Calculated properties

| Compound | Space group | Theory | Remark | Result |
|---|---|---|---|---|
| O3-NaScO₂ | R-3m | DFT-r2SCAN | - | static dielectric constant 14.6 |
| MgZn4S5 | P3m1 | DFT-r2SCAN | signs depend on the cell's orientation | electrons' part of the Pockels coefficient (r33) 1.06 pm/V; electrons' part of the Pockels coefficient (r13) -0.51 pm/V; electrons' part of the Pockels coefficient (r51) -0.51 pm/V; electrons' part of the Pockels coefficient (r22) 0.26 pm/V |